DFT (r2SCAN) run on NiRh2InC (nickel rhodium indium carbide) (P4/mmm) finished: density of electronic states at ε_F = 0.65 per eV per atom
r2SCAN+rVV10 run on Rb2Au2SnS4 (rubidium gold tin sulfide) (P-1) finished: ΔH_f = -0.80 eV/atom
DFT (r2SCAN) run on Co2TiIn (Fm-3m) finished: computed electronic band gap = 0.00 eV
DFT (r2SCAN) run on BLa3N3 (P4/mmm) finished: elastic constant C11 = 164 GPa, elastic constant C12 = 102 GPa, elastic constant C13 = 53.8 GPa, elastic constant C33 = 339 GPa, elastic constant C44 = 48.0 GPa, elastic constant C66 = 85.0 GPa
r2SCAN+rVV10 run on Na2NpPuCl8 (sodium neptunium plutonium chloride) (P2/m) finished: site-projected magnetic moment of Np = 3.66 μB, site-projected magnetic moment of Pu = 4.69 μB
DFT (r2SCAN) run on La2Pd3Zn2 intermetallic (Cmcm) finished: lanthanum 5d density of states at the Fermi energy per eV per lanthanum atom = 0.89, lanthanum 4f density of states at the Fermi energy per eV per lanthanum atom = 0.10, palladium 4d density of states at the Fermi energy per eV per palladium atom = 0.14, zinc 3d density of states at the Fermi energy per eV per zinc atom = 0.007
DFT (r2SCAN) run on ScPd5P (scandium palladium phosphide) (P4/mmm) finished: Im ε_inter at ħω = 0.5 eV = 11, Im ε_inter at ħω = 0.75 eV = 15, Im ε_inter at ħω = 1 eV = 18, Im ε_inter at ħω = 1.25 eV = 29, Im ε_inter at ħω = 1.5 eV = 40, Im ε_inter at ħω = 2 eV = 33
DFT (r2SCAN) run on Sr2PtSnO6 (strontium platinum tin oxide) (P2_1/c) finished: elastic constant C46 = -5.0 GPa